r²SCAN+rVV10 run on low-cristobalite SiO₂(101) (single-silanol coverage: 4.9 nm⁻²), band of the C-O stretch of CO bonded to Ru (the higher in wavenumber of 2 such; one mode per cell) at the reacting site after the step O-H* + RuCpEt(CO)2 → O-Ru(C5H5)(CO)2* + C2H6, 1.6 nm² cell (remark: the product may have lower forms) finished: average length of the bonds undergoing the stretching vibration = 1.148 Å, longitudinal Cartesian force constant between the bonded atoms = 102.3 eV/Å²